Computed values

r2SCAN+rVV10 run on CsRb3MgI6 (cesium rubidium magnesium iodide) (space group R-3c) finished: atomic volume = 44.4 Å³/atom
vdW-DF3-opt2 run on Nb4CH3S8 (space group R3m) finished: atomic volume = 18.1 Å³/atom
r2SCAN run on Ag-Bi compound Ag37Bi2 (space group P-3) finished: atomic volume = 18.1 Å³/atom
r2SCAN+U run on Sr17Ti14O45 (space group Amm2) finished: atomic volume = 13.0 Å³/atom